Simulation summary

RPBE on rescaled r²SCAN geometries gives a freestanding [100]-oriented nanowire, 0.81 nm in diameter, of Al3Hf (I4/mmm, no. 139) (Al3Ti-type (D022), 12 atoms per axial period, composition Al9Hf3) (remark: this method missed its lab check on elements' work functions) a work function Φ of 3.80 eV.

rev-vdW-DF2 gives AlCl adsorbed on Al/Ru-terminated RuAl(110) (1.01 nm² of surface per periodic cell) (remark: lies above a mixture of thinner and denser layers in rev-vdW-DF2) a work function Φ at 2.0 nm⁻² of 5.62 eV, an average net Bader charge on each adsorbate at 2.0 nm^-2 of 0.95 e, a work function Φ at 3.9 nm⁻² of 5.94 eV, an average net Bader charge on each adsorbate at 3.9 nm^-2 of 1.01 e, a work function Φ at 5.9 nm⁻² of 5.41 eV and an average net Bader charge on each adsorbate at 5.9 nm^-2 of 0.95 e.